{"compound": "Li2CaMoF8", "space_group": "I-4", "method": "r2SCAN+U shifted to the HSE06 gap", "zero-frequency electronic refractive index": 1.59, "high-frequency dielectric constant": 2.54, "refractive index at 589 nm": 1.61, "long-wavelength refractive-index anisotropy": 0.015, "birefringence at 589 nm": 0.016, "Abbe's number": 44}
{"compound": "C36H29N3O8", "space_group": "P1", "method": "r2SCAN+rVV10 shifted to the HSE06 gap", "zero-frequency electronic refractive index": 1.82, "high-frequency dielectric constant": 3.30, "refractive index at 589 nm": 1.92, "long-wavelength refractive-index anisotropy": 0.435, "birefringence at 589 nm": 0.579, "absorption threshold for vertical transitions at α = 1 μm⁻¹ [eV]": 2.46}
{"compound": "Cs4ThMo4O16", "space_group": "P2/c", "method": "r2SCAN shifted to the HSE06 gap", "zero-frequency electronic refractive index": 1.87, "high-frequency dielectric constant": 3.49, "refractive index at 589 nm": 1.91, "long-wavelength refractive-index anisotropy": 0.009, "birefringence at 589 nm": 0.010, "Abbe's number": 32}
{"compound": "Rb3VF6", "space_group": "C2/m", "method": "r2SCAN+U shifted to the HSE06 gap", "zero-frequency electronic refractive index": 1.45, "high-frequency dielectric constant": 2.10, "refractive index at 589 nm": 1.46, "long-wavelength refractive-index anisotropy": 0.003, "birefringence at 589 nm": 0.003, "Abbe's number": 86}
{"compound": "Sm3Ga5O12", "space_group": "Ia-3d", "method": "r2SCAN shifted to the HSE06 gap", "remark": "4f levels left out", "zero-frequency electronic refractive index": 1.91, "high-frequency dielectric constant": 3.65, "refractive index at 589 nm": 1.94, "Abbe's number": 47, "absorption threshold for vertical transitions at α = 1 μm⁻¹ [eV]": 5.11, "calculated offset of the absorption onset above the band gap [eV]": 0.01}
{"compound": "BiIBr4", "space_group": "C2/c", "method": "r2SCAN+rVV10 shifted to the HSE06 gap", "zero-frequency electronic refractive index": 2.24, "high-frequency dielectric constant": 5.01, "refractive index at 589 nm": 2.40, "long-wavelength refractive-index anisotropy": 0.505, "birefringence at 589 nm": 0.640, "Abbe's number": 9.5}
{"compound": "RbLuBeS3", "space_group": "Cmcm", "method": "r2SCAN shifted to the HSE06 gap", "zero-frequency electronic refractive index": 2.11, "high-frequency dielectric constant": 4.44, "refractive index at 589 nm": 2.18, "long-wavelength refractive-index anisotropy": 0.098, "birefringence at 589 nm": 0.119, "Abbe's number": 21}
{"compound": "NiTiF6", "space_group": "Fm-3m", "method": "r2SCAN+U shifted to the HSE06 gap", "zero-frequency electronic refractive index": 1.55, "high-frequency dielectric constant": 2.42, "refractive index at 589 nm": 1.58, "Abbe's number": 34, "absorption threshold for vertical transitions at α = 1 μm⁻¹ [eV]": 5.19, "calculated offset of the absorption onset above the band gap [eV]": 0.00}
{"compound": "RbK2VF6", "space_group": "P2_1/c", "method": "r2SCAN+U shifted to the HSE06 gap", "zero-frequency electronic refractive index": 1.43, "high-frequency dielectric constant": 2.04, "refractive index at 589 nm": 1.44, "long-wavelength refractive-index anisotropy": 0.005, "birefringence at 589 nm": 0.006, "Abbe's number": 85}
{"compound": "Cu4Mg2V6O21", "space_group": "P1", "method": "r2SCAN shifted to the HSE06 gap", "zero-frequency electronic refractive index": 2.00, "high-frequency dielectric constant": 4.01, "refractive index at 589 nm": 2.07, "long-wavelength refractive-index anisotropy": 0.180, "birefringence at 589 nm": 0.204, "Abbe's number": 21}
{"compound": "Rb4Th2(P2Se6)3", "space_group": "P-1", "method": "r2SCAN+rVV10 shifted to the HSE06 gap", "zero-frequency electronic refractive index": 2.51, "high-frequency dielectric constant": 6.32, "refractive index at 589 nm": 2.75, "long-wavelength refractive-index anisotropy": 0.151, "birefringence at 589 nm": 0.236, "absorption threshold for vertical transitions at α = 1 μm⁻¹ [eV]": 2.55}
{"compound": "RbCuMnTe2", "space_group": "I-4m2", "method": "r2SCAN+rVV10 shifted to the HSE06 gap", "zero-frequency electronic refractive index": 2.53, "high-frequency dielectric constant": 6.41, "refractive index at 589 nm": 2.78, "long-wavelength refractive-index anisotropy": 0.119, "birefringence at 589 nm": 0.188, "absorption threshold for vertical transitions at α = 1 μm⁻¹ [eV]": 2.62}
{"compound": "RbPaSeS2", "space_group": "P4/mmm", "method": "r2SCAN+rVV10 shifted to the HSE06 gap", "zero-frequency electronic refractive index": 2.68, "high-frequency dielectric constant": 7.19, "refractive index at 589 nm": 3.58, "long-wavelength refractive-index anisotropy": 0.117, "birefringence at 589 nm": 0.264, "absorption threshold for vertical transitions at α = 1 μm⁻¹ [eV]": 1.88}
{"compound": "Pb2Cu3O2(NO3)2(SeO3)2", "space_group": "Cmc21", "method": "r2SCAN+rVV10 shifted to the HSE06 gap", "zero-frequency electronic refractive index": 1.90, "high-frequency dielectric constant": 3.61, "refractive index at 589 nm": 1.95, "long-wavelength refractive-index anisotropy": 0.062, "birefringence at 589 nm": 0.072, "Abbe's number": 22}
{"compound": "Pa2AmO7", "space_group": "R-3m", "method": "r2SCAN shifted to the HSE06 gap", "zero-frequency electronic refractive index": 2.29, "high-frequency dielectric constant": 5.26, "refractive index at 589 nm": 2.41, "long-wavelength refractive-index anisotropy": 0.125, "birefringence at 589 nm": 0.165, "absorption threshold for vertical transitions at α = 1 μm⁻¹ [eV]": 2.48}
{"compound": "Na3AsSe3", "space_group": "P2_13", "method": "r2SCAN+rVV10 shifted to the HSE06 gap", "zero-frequency electronic refractive index": 2.33, "high-frequency dielectric constant": 5.44, "refractive index at 589 nm": 2.55, "Abbe's number": 6.2, "absorption threshold for vertical transitions at α = 1 μm⁻¹ [eV]": 2.89, "calculated offset of the absorption onset above the band gap [eV]": 0.05}
{"compound": "CsLiCdBr4", "space_group": "P2_1/m", "method": "r2SCAN+rVV10 shifted to the HSE06 gap", "zero-frequency electronic refractive index": 1.79, "high-frequency dielectric constant": 3.20, "refractive index at 589 nm": 1.83, "long-wavelength refractive-index anisotropy": 0.059, "birefringence at 589 nm": 0.067, "Abbe's number": 29}
{"compound": "RbMnHP3O10", "space_group": "C2", "method": "r2SCAN+U shifted to the HSE06 gap", "zero-frequency electronic refractive index": 1.60, "high-frequency dielectric constant": 2.55, "refractive index at 589 nm": 1.62, "long-wavelength refractive-index anisotropy": 0.097, "birefringence at 589 nm": 0.120, "Abbe's number": 26}
{"compound": "Li3Tl2I5", "space_group": "C2/m", "method": "r2SCAN+rVV10 shifted to the HSE06 gap", "zero-frequency electronic refractive index": 2.15, "high-frequency dielectric constant": 4.61, "refractive index at 589 nm": 2.25, "long-wavelength refractive-index anisotropy": 0.026, "birefringence at 589 nm": 0.034, "Abbe's number": 15}
{"compound": "C7H10O5", "space_group": "P1", "method": "r2SCAN+rVV10 shifted to the HSE06 gap", "zero-frequency electronic refractive index": 1.58, "high-frequency dielectric constant": 2.49, "refractive index at 589 nm": 1.59, "long-wavelength refractive-index anisotropy": 0.070, "birefringence at 589 nm": 0.074, "Abbe's number": 73}
{"compound": "C14H10N4O3", "space_group": "P-1", "method": "r2SCAN+rVV10 shifted to the HSE06 gap", "zero-frequency electronic refractive index": 2.07, "high-frequency dielectric constant": 4.28, "refractive index at 589 nm": 2.44, "long-wavelength refractive-index anisotropy": 0.966, "birefringence at 589 nm": 1.594, "absorption threshold for vertical transitions at α = 1 μm⁻¹ [eV]": 2.36}
{"compound": "Cs3Ag2O4", "space_group": "Cmcm", "method": "r2SCAN shifted to the HSE06 gap", "zero-frequency electronic refractive index": 2.08, "high-frequency dielectric constant": 4.31, "refractive index at 589 nm": 2.77, "long-wavelength refractive-index anisotropy": 0.483, "birefringence at 589 nm": 1.894, "absorption threshold for vertical transitions at α = 1 μm⁻¹ [eV]": 2.09}
{"compound": "Sr3LaV3O12", "space_group": "Cm", "method": "r2SCAN shifted to the HSE06 gap", "zero-frequency electronic refractive index": 1.98, "high-frequency dielectric constant": 3.92, "refractive index at 589 nm": 2.03, "long-wavelength refractive-index anisotropy": 0.039, "birefringence at 589 nm": 0.042, "Abbe's number": 31}
{"compound": "Ba2TeCl2", "space_group": "P-3m1", "method": "r2SCAN+rVV10 shifted to the HSE06 gap", "zero-frequency electronic refractive index": 1.98, "high-frequency dielectric constant": 3.93, "refractive index at 589 nm": 2.06, "long-wavelength refractive-index anisotropy": 0.022, "birefringence at 589 nm": 0.030, "Abbe's number": 17}